First-principles data

crystal & space group & method & result & experimental value \\
\hline
yttrium aluminum selenide (Y4AlSe3) & Pm-3m & r2SCAN with the coupling to phonons & electronic heat capacity coefficient calculated with r2SCAN, after any correction for spin-orbit interaction 5.84 mJ/(mol K²) & - \\
tetragonal strontium magnesium tungstate & - & r2SCAN+U & crystallographic density Dx 6.43 g/cc; energy relative to competing phases -55 meV per atom & - \\
Ag2SO4 (disilver sulfate) & Fd-3m & DFT-r2SCAN & clamped-ion permittivity ε∞ computed with the r2SCAN functional 3.80 & - \\
germanium disulphide-II & - & DFT-PBEsol & crystallographic density Dx 3.22 g/cc & GeS2 (orthorhombic, Fdd2): density 2.94 g/cm³ (single crystal) \\
Bi3SbO7 & P-1 & HSE06 with spin-orbit coupling where it matters, averaged at 300 K, over all directions & ⟨mh*⟩ (HSE06) 3.09 m₀ & - \\
In5P3S3 & Pmm2 & strained cells' stresses (r2SCAN) & input longitudinal modulus for the AMSET calculation 65 GPa & - \\
yttrium selenide (Y2Se) & Cmcm & DFT-r2SCAN & vF (rms) 3.28 10⁵ m/s; intraband plasma frequency for a-axis polarisation 2.65 eV; intraband plasma frequency for b-axis polarisation 2.79 eV; c-axis plasma frequency 2.27 eV & - \\
FeB-type titanium monosilicide & Pnma & r2SCAN, Reuss's bound at 300 K & bulk modulus (Reuss bound) at 300 K calculated with r²SCAN 148.1 GPa & - \\
YNiGa intermetallic & Pnma & r2SCAN+rVV10 & E_form -0.66 eV atom⁻¹ & - \\
trigonal strontium digermanide & - & linear response in r2SCAN & electron-phonon coupling parameter λel-ph 0.15 & - \\
L12 Ni3Ge & - & r2SCAN+rVV10 & crystallographic density Dx 9.46 g/cc; energy relative to competing phases -42 meV per atom; E_coh 4.96 eV atom⁻¹; DOS(EF) 0.53 per eV per atom & - \\
silver zinc tin telluride (Ag2ZnSnTe4) & I-4 & G0W0 with spin-orbit coupling & computed band gap 0.72 eV & - \\
Ti3Ag intermetallic & P4/nmm & DFT-r2SCAN & E_form 0.03 eV atom⁻¹ & - \\
magnesium ruthenium silicide (Mg2RuSi2) & Immm & DFT-r2SCAN & crystallographic density Dx 4.19 g/cc; energy relative to competing phases 83 meV per atom; E_coh 4.13 eV atom⁻¹; DOS(EF) 0.33 per eV per atom & - \\
zirconium copper silicide (ZrCu2Si2) & I4/mmm & DFT-r2SCAN & photon-energy span of the hyperbolic band 0.00 eV; chroma 2; CIELAB lightness 78; a* (redness/greenness) 0.00; b* (yellowness/blueness) 2; smallest eigenvalue of the plasma frequency tensor 2.96 eV & - \\
calcium yttrium oxide (Ca2YO3) & Immm & DFT-PBEsol & electrical resistivity of a square nanowire 8 nm wide at 300 K 34.3 micro-ohm cm & - \\